Simulation summary

## [Hf(C2H5O2)(OH)5]²⁻ in aqueous solution, octahedral, singlet, ligand bound by 1 alcohol O, protonated at alcohol O; ligand, in any protonation state: ethylene glycol
B3LYP-D4/C-PCM with no outer waters results
Hf–O_alcohol distance to the ligand: 2.048 Å
shortest bond distance r(Hf–OH): 2.111 Å
longest Hf–OH bond: 2.149 Å